Calculated properties

The (100) facet of Cs5H4Br in C2/m, no. 12 (13.2 Å thin film) was studied in HSE06, where its computed bandgap equals 2.99 eV.

In4Ga2ScAlO12 in P1 was studied in HSE06, where its computed bandgap equals 3.25 eV.